Simulation summary

compound, case, functional, remark, ¹⁷O NMR quadrupolar coupling parameter C_Q [MHz], asymmetry parameter of the nuclear quadrupole interaction
amorphous Ga-Zn oxide (Ga:Zn = 2:1), "O atom (bonded to 2 Ga and 1 Zn; 3.49 Å from the defect) at interstitial H (charge -1; as a hydroxyl; nearest metals Ga at 2.5 Å, Ga at 2.5 Å, Zn at 2.9 Å, Ga at 3.0 Å and Ga at 3.2 Å)", r²SCAN, "such values missed their lab check; a learned potential made the glass; metals trap two of the electrons, and in HSE06 such forms are almost never as stable as charge +1; includes a lasting rearrangement of the glass", 4.71, 0.49